DFT results

With DD-r2SCANH, we obtain for davemaoite (monocalcium silicate) (space group Pm-3m) (at 3 GPa) a calculated min. direct gap of 8.645 eV.
Calculations on antiperovskite Ba3SnO (space group Pm-3m) (-1.5% biaxial strain in the (001) plane) with r2SCANh+SOC yield a calculated min. direct gap of 0.513 eV, an energy difference ΔE with respect to the unstrained lattice of 4.695 meV per atom and a ⟨σ_∥⟩ (tension positive) of -1.486 GPa.